Computed values

Compound; Space group; Functional; Result; measured
Nd2Ti2O7; P21; r²SCAN; "mass per unit volume 6.04 g/cm3; formation energy ΔEcp relative to the most competing phases -30 meV atom⁻¹"; Nd2Ti2O7 (P21/m): density = 5850 kg/m³
tetragonal CuAuAl₂Te₄; I4̄2m; r²SCAN+rVV10; "mass per unit volume 6.06 g/cm3; formation energy ΔEcp relative to the most competing phases 37 meV atom⁻¹; atomisation energy per atom 3.52 eV per atom"; -
Tl2Si2O5; Pbcn; r²SCAN; "mass per unit volume 5.97 g/cm3; formation energy ΔEcp relative to the most competing phases 29 meV atom⁻¹; atomisation energy per atom 5.36 eV per atom"; -
Cr3VO6; R3; r²SCAN+U+rVV10; "mass per unit volume 5.16 g/cm3; formation energy ΔEcp relative to the most competing phases 7 meV atom⁻¹"; -
cubic Ba₄Pb₃Ti₄Nb₄O₂₄; P4̄3m; r²SCAN; "mass per unit volume 6.84 g/cm3; formation energy ΔEcp relative to the most competing phases 49 meV atom⁻¹; atomisation energy per atom 6.22 eV per atom; D(EF) 0.20 per eV per atom"; -
cubic Ba₂PtTiO₆; Fm3̄m; r²SCAN; "mass per unit volume 7.91 g/cm3; formation energy ΔEcp relative to the most competing phases 19 meV atom⁻¹; atomisation energy per atom 5.71 eV per atom"; -
HgAs2; P43212; r²SCAN; "mass per unit volume 7.35 g/cm3; atomisation energy per atom 2.07 eV per atom"; -
tetragonal FeB₂O₄; I4̄2d; r²SCAN+U; "mass per unit volume 3.59 g/cm3; formation energy ΔEcp relative to the most competing phases -3 meV atom⁻¹"; -